Simulation summary

NaO6OsPr2 [No. 14] | r²SCAN | largest altermagnetic band splitting 0.07 eV | mean altermagnetic band splitting 0.014 eV | stabilization energy of the best altermagnetic state over the best non-altermagnetic state -0.5 meV per magnetic atom